DFT results

cubic Ca1 Cu7 O12 (#204), Vac_Cu× center (6-fold site), 40-atom simulation cell by DFT (PBEsol) => density of states within about 0.4 eV of the Fermi level 0.692 states/eV per atom